Calculated properties

1. ordered Mg0.5Zn0.5Se (space group R3m): r2SCAN frequency of the lowest Γ-point optical mode (negative values denote imaginary frequencies) 42.13 cm-1, average ε∞ 5.244, polarization-averaged long-wavelength refractive index 2.290, optical anisotropy Δn (ne − no) -0.051
2. CH6BF4N3 (space group R3m): HSE06+D3 frequency of the lowest Γ-point optical mode (negative values denote imaginary frequencies) 71.69 cm-1
3. Ag4Sn (space group C2/m): HSE06 frequency of the lowest Γ-point optical mode (negative values denote imaginary frequencies) 72.25 cm-1
4. Fe6AlSnC2 (space group Fm-3m): MACE-MPA-0 (machine-learned potential) frequency of the lowest Γ-point optical mode (negative values denote imaginary frequencies) 81.09 cm-1
5. LaSeF (lanthanum fluoride selenide) (space group P63/mmc): PBEsol frequency of the lowest Γ-point optical mode (negative values denote imaginary frequencies) 80.53 cm-1, average ε∞ 6.554, polarization-averaged long-wavelength refractive index 2.560
6. CaMn2Sn2 (space group I4/mmm): PET-OMat-S (machine-learned potential) (remark: not the ground state; doubtful: it relaxed to a cell whose proportions differ from the given one's by over 8%) frequency of the lowest Γ-point optical mode (negative values denote imaginary frequencies) 51.89 cm-1
7. Zr2Au4Mg3 (space group P-3m1): PET-MAD-S 1.6 (machine-learned potential) frequency of the lowest Γ-point optical mode (negative values denote imaginary frequencies) 14.20 cm-1
8. Sc2GaAlN4 (space group P4mm): PET-OMat-S (machine-learned potential) frequency of the lowest Γ-point optical mode (negative values denote imaginary frequencies) -116.2 cm-1
9. AuCoS2 (space group P2/c): PBEsol frequency of the lowest Γ-point optical mode (negative values denote imaginary frequencies) 57.06 cm-1
10. C20H10N4S2 (space group P-1), at 2 GPa: r²SCAN+D3(BJ) frequency of the lowest Γ-point optical mode (negative values denote imaginary frequencies) 26.80 cm-1
11. NbRuMo4 (space group Cmmm): SevenNet-0 (machine-learned potential) frequency of the lowest Γ-point optical mode (negative values denote imaginary frequencies) 70.43 cm-1
12. Co4PdNi (space group P-6m2): PBEsol frequency of the lowest Γ-point optical mode (negative values denote imaginary frequencies) 75.35 cm-1